According to r²SCAN+rVV10, Ba3AlSb3 [Cmce] has a vibrational free energy (50 K) of 19 meV/atom, a vibrational free energy (100 K) of 11 meV/atom, a vibrational free energy (200 K) of -20 meV/atom, a vibrational free energy (298 K) of -61 meV/atom, a vibrational free energy (600 K) of -234 meV/atom and a vibrational free energy (1000 K) of -523 meV/atom.

At the HSE06 + SOC level, GeMgSb2 [I-42d] shows a undoped Seebeck coefficient (600 K) of -123 μV/K and a undoped Seebeck coefficient (900 K) of -81 μV/K.